First-principles data

- hexagonal germanium dioxide, -0.8% uniaxial deformation along [11̄00]: r2SCAN mean lateral strain ε_lat 0.185 %
- Ga₄N₃As in No. 156, -3% uniaxial deformation along [11̄00]: r2SCAN mean lateral strain ε_lat 0.841 %
- GeSiC₂ in No. 187, +1% uniaxial deformation along [11̄00]: r2SCAN+D3(BJ) mean lateral strain ε_lat -0.141 %
- V₂TiSiC₄ in No. 156, +0.75% uniaxial deformation along [0001]: r2SCAN mean lateral strain ε_lat -0.219 %